Br3 Cl3 K2 Mo1 (R3m), -0.75% uniaxial strain along [0001]; PBE; electronic DOS in a window of about ±0.2 eV centered on the Fermi energy 0.618 states/eV per atom; spin polarization near the Fermi level 100 %; highest spin magnetic moment among all atomic sites 1.630 Bohr magnetons; E(ε) − E(0) 0.176 meV per atom; stress along the uniaxial loading direction (positive for tension) -0.136 GPa
L10 AuAg, +1.5% uniaxial strain along [100]; SCAN; electronic DOS in a window of about ±0.2 eV centered on the Fermi energy 0.279 states/eV per atom; mean magnitude of the group velocity on the Fermi surface 12.60 10⁵ m/s